CdScAlSe3Te (P1); HSE06; calculated minimum direct energy gap 2.808 eV
Cd4Po2SSe (No. 82); LDA; calculated band gap Eg 0.00 eV
Br3Hg3N (No. 6); HSE06; average distance from the Br site to its first coordination shell 2.940 Å
N6Ta3Ti2Zr (No. 123); HSE06; near-Fermi-level density of states (DOS, window half-width ≈ 0.4 eV) 0.347 states/eV per atom
KBeAs (P-6m2); vdW-DF2; Debye temperature derived from elastic moduli 360.2 K
Cd3MgSeTe3 (No. 160); PBEsol; lowest optical phonon frequency at Γ (imaginary shown as negative) 23.72 cm-1
Ge2Ni (No. 58); LDA; near-Fermi-level density of states (DOS, window half-width ≈ 0.2 eV) 0.365 states/eV per atom
Mg5Te6Zn (No. 162), -1% strain applied along the [0001] axis; SG4; cell volume per atom 24.9 A^3/atom